Calculated properties

[HSE06 on r2SCAN geometries] a-InGaZnO₄, O atom (bonded to 2 In, 1 Ga and 1 Zn; 2.82 Å from the defect) at interstitial H (charge -1; as a hydroxyl; nearest metals Zn at 2.2 Å, Zn at 2.3 Å, Ga at 2.4 Å, In at 2.7 Å and In at 3.0 Å) (remark: such values missed their lab check; a learned potential made the glass; it may ionize in a larger cell; metals trap two of the electrons, and in HSE06 such forms are almost never as stable as charge +1; includes a lasting rearrangement of the glass): ¹⁷O quadrupole coupling constant (C_Q) = 3.82 MHz